ordered In0.4Al0.6P0.4As0.6 (space group Imm2, orthorhombic) was studied in PBEsol (remark: doubtful), where its mean clamped-ion dielectric constant equals 10.64 and its n∞ (orientational average) equals 3.262.